Calculated properties

When an ordered monolayer of the carboxylic acid C7HF5O2 (R-COOH → RCOO* + ½ H2, R = pentafluorophenyl) on bare Cu(111) is calculated with optB88-vdW on rev-vdW-DF2 geometries (remark: not checked against measurements; a small difference, which magnifies errors), the differential reaction energy per molecule from 2.60 to 3.04 molecules/nm² (negative = favorable) is -2.3 eV and the differential reaction energy per molecule from 3.04 to 3.64 molecules/nm² (negative = favorable) is -1.7 eV.

We ran optB88-vdW//r2SCAN+rVV10 on an inhibitor layer of trimethylamine (bound by NMe3 → C3H8N* + ½ H2) on bare Ru(0001) (1.57 nm² cell) (remark: r2SCAN+rVV10 missed its lab check on layers' densities and losses; its electronic state is in doubt) and found that its reaction energy per newly adsorbed molecule as the surface density rises from 3.2 to 3.8 molecules/nm² is 0.47 eV.